First-principles data

| crystal | symmetry | functional | result |
|---|---|---|---|
| BeO₃Rb₄ | P1̄ | r²SCAN | elastic stiffness constant C24 10.8 GPa; elastic stiffness constant C25 0.5 GPa; elastic stiffness constant C26 -1.6 GPa; elastic stiffness constant C34 -0.3 GPa; elastic stiffness constant C35 -0.4 GPa; elastic stiffness constant C36 -4.9 GPa |
| Ca₂O₄Pt | Pbam | r²SCAN | elastic stiffness constant C11 205 GPa; elastic stiffness constant C12 105 GPa; elastic stiffness constant C13 59.2 GPa; elastic stiffness constant C22 184 GPa; elastic stiffness constant C23 87.9 GPa; elastic stiffness constant C33 308 GPa |
| AuSnTe | Pmn21 | r²SCAN+rVV10 | elastic stiffness constant C11 102 GPa; elastic stiffness constant C12 58.8 GPa; elastic stiffness constant C13 48.8 GPa; elastic stiffness constant C22 92.2 GPa; elastic stiffness constant C23 67.6 GPa; elastic stiffness constant C33 115 GPa |
| Hf₅Rh₃ | P4/mmm | r²SCAN | elastic stiffness constant C11 238 GPa; elastic stiffness constant C12 143 GPa; elastic stiffness constant C13 129 GPa; elastic stiffness constant C33 207 GPa; elastic stiffness constant C44 64.6 GPa; elastic stiffness constant C66 71.4 GPa |
| LaSc₃Y | C2/m | r²SCAN | elastic stiffness constant C44 21.3 GPa; elastic stiffness constant C55 12.4 GPa; elastic stiffness constant C66 18.8 GPa; elastic stiffness constant C15 8.4 GPa; elastic stiffness constant C25 -13.7 GPa; elastic stiffness constant C35 8.8 GPa |
| Y3Ag4AlS8 | C2/m | r²SCAN+rVV10 | elastic stiffness constant C46 -0.3 GPa |
| Tl5Nb2S4Br9 | Immm | r²SCAN+rVV10 | elastic stiffness constant C11 42.6 GPa; elastic stiffness constant C12 12.6 GPa; elastic stiffness constant C13 11.2 GPa; elastic stiffness constant C22 34.3 GPa; elastic stiffness constant C23 25.7 GPa; elastic stiffness constant C33 38.0 GPa |
| B₃C₂Gd₂ | Cmmm | r²SCAN | elastic stiffness constant C44 18.4 GPa; elastic stiffness constant C55 137 GPa; elastic stiffness constant C66 13.0 GPa |
| Ba₅In₄Se₇Te₄ | Imm2 | r²SCAN+rVV10 | elastic stiffness constant C44 6.0 GPa; elastic stiffness constant C55 17.4 GPa; elastic stiffness constant C66 24.1 GPa |
| AlSe₈W₄ | F4̄3m | r²SCAN | elastic stiffness constant C11 150 GPa; elastic stiffness constant C12 62.1 GPa; elastic stiffness constant C44 60.1 GPa |
| CaFe₃O₁₂Ti₄ | Im3̄ | r²SCAN+U | elastic stiffness constant C11 397 GPa; elastic stiffness constant C12 127 GPa; elastic stiffness constant C44 99.8 GPa |
| AlRuTi₆ | C2/m | r²SCAN | elastic stiffness constant C44 68.1 GPa; elastic stiffness constant C55 68.2 GPa; elastic stiffness constant C66 55.9 GPa; elastic stiffness constant C15 2.0 GPa; elastic stiffness constant C25 -12.3 GPa; elastic stiffness constant C35 8.3 GPa |